| Compound | Space group | Method | Principal EFG component Vzz at the Fe site [×10²¹ V/m²] | Electric field gradient asymmetry η at the iron nucleus | Principal EFG component Vzz at the S site [×10²¹ V/m²] | Electric field gradient asymmetry η at the sulfur nucleus | S quadrupolar coupling magnitude [MHz] | Highest S NQR frequency [MHz] |
|---|---|---|---|---|---|---|---|---|
| Fe2 O3 Pr2 S2 | I4/mmm | r²SCAN | 8.36 | 0.14 | -3.66 | 0.00 | 6.15 | 3.07 |